{"compound": "C4H5F3O3", "space_group": "P-1", "system": "at 6 GPa", "method": "r2SCAN+D3(BJ)", "remark": "doubtful", "mean electron mass [m_e]": 4.36}